Simulation summary

Tl2AgUBr8 in P2/m was studied in r2SCAN+U, where its 6s orbital population per Tl atom (occupied states) equals 2.0, its occupied Tl 6s band center relative to the valence band maximum equals -3.77 eV, its 6p orbital population per Tl atom (occupied states) equals 0.7, its 4d orbital population per Ag atom (occupied states) equals 9.9, its occupied Ag 4d band center relative to the valence band maximum equals -2.00 eV and its 6d orbital population per U atom (occupied states) equals 2.5.